First-principles data

Task: estimate the DFT-r2SCAN result for the copper aluminum selenide Cu3AlSe4 (I-42m, #121).
Answer: computed energy band gap 0.00 eV

Task: estimate the DFT-r2SCAN result for the (13-1) surface of molybdenum aluminum silicide Mo3Al2Si4 (C2, #5).
Answer: specific surface energy 2.15 J m-2

Task: estimate the DFT-r2SCAN result for Ca2Ge3O8 (C2/m) (temperature: 300).
Answer: largest eigenvalue of κ_lat (r2SCAN, phonon BTE, T = 300 K) 9.98 W/(m K), average lattice thermal conductivity κL at 300 K without isotope scattering (Boltzmann transport equation, r2SCAN) 7.58 W/(m K), four-phonon contribution to the total scattering rate of heat-carrying phonons at 300 K (BTE, r2SCAN) 7.0 %, Λ at κ_cum/κL = 0.5 (r2SCAN phonon BTE, 300 K) 42.7 nm, lattice thermal conductivity along the a axis at 300 K from the Boltzmann transport equation with r2SCAN 7.25 W/(m K) and κ_lat,b (300 K, BTE, r2SCAN) 6.06 W/(m K)

Q: What does DFT-r2SCAN give for the (11-2) surface of Ti3MgLa2Ca2O12 (P1, #1)?
A: The specific surface energy is 1.28 J m-2.

Task: estimate the DFT-r2SCAN result for the scandium indium nitride Sc2In2N (R-3m, #166).
Answer: volume 19.0 Å³ per atom

Q: What does DFT-r2SCAN give for the strontium chromium rhenium oxide SrCrReO6 (P312, #149) (remark: without scattering by spins)?
A: The lattice thermal conductivity along the a axis at 300 K from the Boltzmann transport equation with r2SCAN is 5.02 W/(m K), the κ_lat,b (300 K, BTE, r2SCAN) is 5.02 W/(m K), the lattice contribution to the c-axis thermal conductivity at 300 K from Boltzmann transport theory at the r2SCAN level is 3.17 W/(m K), the average lattice thermal conductivity κL at 300 K without isotope scattering (Boltzmann transport equation, r2SCAN) is 4.42 W/(m K) and the largest eigenvalue of κ_lat (r2SCAN, phonon BTE, T = 300 K) is 5.02 W/(m K).

Q: What does DFT-r2SCAN give for MnCo3Ga4 intermetallic (Cm, #8)?
A: The formation energy from the elements is -0.12 eV per atom.

Task: estimate the DFT-r2SCAN result for the (10-14) surface of ScTiN2 (R-3m).
Answer: vacuum work function 2.44 eV

Task: estimate the DFT-r2SCAN result for the magnesium tin oxide MgSn2O3 (Pnma, #62).
Answer: magnetic moment 0.00 μB/atom

Q: What does r2SCAN+rVV10 give for the (201) surface of α-BaSnP2O8?
A: The specific surface energy is 0.89 J m-2.

Task: estimate the r2SCAN, Reuss's bound at 300 K result for the calcium nickel rhodium boride Ca2NiRh4B4 (Fmmm, #69).
Answer: BR (300 K, r2SCAN) 150.2 GPa

Task: estimate the DFT-r2SCAN result for the (10-1) surface of CrSb2S4Br (C2/m, #12).
Answer: specific surface energy 0.13 J m-2

Q: What does r2SCAN+rVV10 give for Y2Na2B2TeO10 (P21/c, #14)?
A: The bulk modulus B0 is 108 GPa.

Task: estimate the DFT-r2SCAN result for the (100) surface of PtPb2 intermetallic (I4/mcm, #140).
Answer: specific surface energy 0.35 J m-2

Task: estimate the DFT-r2SCAN result for Fe6Ga intermetallic (C2/m, #12).
Answer: magnetic moment 2.18 μB/atom

Task: estimate the DFT-PBEsol result for the lanthanum bismuth selenide La3Bi2Se (P-3m1, #164).
Answer: bulk modulus B0 60 GPa

Q: What does DFT-r2SCAN give for the lanthanum palladium antimonide La2Pd6Sb (R-3m, #166)?
A: The volume is 20.2 Å³ per atom.

Q: What does DFT-r2SCAN give for AuIrSe4 (P2/m)?
A: The largest eigenvalue of κ_lat (r2SCAN, phonon BTE, T = 300 K) is 34.26 W/(m K).

Task: estimate the r2SCAN+rVV10 result for cubic La2O3 (Ia-3).
Answer: bulk modulus B0 122 GPa
Experiment gives La2O3 (A-type hexagonal, P-3m1) a bulk modulus of 113 GPa.

Q: What does r2SCAN, from the optical spectrum give for ZrMo7 (P4/mmm)?
A: The Drude plasma frequency is 6.69 eV.

Q: What does r2SCAN+rVV10 give for ScCuIn2 intermetallic (I4/mmm, #139)?
A: The bulk modulus B0 is 85 GPa.

Task: estimate the DFT-r2SCAN result for the uranium hafnium nitride UHf3N4 (R-3m, #166).
Answer: formation energy from the elements -1.84 eV per atom

Q: What does G₀W₀@r2SCAN give for HfTeO5 (C2/c, #15) (start: r²SCAN)?
A: The smallest direct quasiparticle gap from G0W0 on top of r2SCAN is 4.87 eV and the ΔEg (direct minus fundamental, G0W0 from r²SCAN) is 0.14 eV.

Q: What does DFT-r2SCAN give for MoCr3 intermetallic (Cmcm, #63)?
A: The ρ_calc is 7.76 g/cm3, the E_hull (compound itself excluded from the hull) is 105 meV atom⁻¹, the crystal binding energy relative to isolated atoms is 3.92 eV per atom and the Fermi-level density of states is 0.22 per eV per atom.

Q: What does GW (G₀W₀@r2SCAN) give for the magnesium ruthenium hydride Mg2RuH6 (Fm-3m, #225) (start: r²SCAN)?
A: The computed energy band gap is 4.76 eV.

Task: estimate the TASK result for the aluminum antimonide AlSb (F-43m, #216).
Answer: computed direct–fundamental bandgap difference (TASK) 0.85 eV

Task: estimate the anisotropic Eliashberg theory in r2SCAN result for the palladium selenide Pd3Se8 (R-3, #148).
Answer: anisotropic Eliashberg Tc (r2SCAN, with any spin-orbit correction) 2.0 K

Q: What does DFT-r2SCAN give for Ag6Cd (R-3)?
A: The magnetic moment is 0.00 μB/atom.

Task: estimate the DFT-r2SCAN result for Zr8C3N2 (C2/m, #12).
Answer: volume 15.7 Å³ per atom

Q: What does perturbation theory (r2SCAN) give for chalcopyrite SnBeAs2 (I-42d, #122) (temperature: 900, bands: hse06, carriers: holes, doping: 19)?
A: The ε∞ (AMSET input) is 11.4.

Task: estimate the r2SCAN+rVV10 result for Mg2GeSiN4 (Pc, #7).
Answer: ρ_calc 3.84 g/cm3, E_hull (compound itself excluded from the hull) 3 meV atom⁻¹ and crystal binding energy relative to isolated atoms 5.07 eV per atom

Task: estimate the DFT-r2SCAN result for the scandium titanium nitride Sc4TiN5 (I4/m, #87).
Answer: volume 10.9 Å³ per atom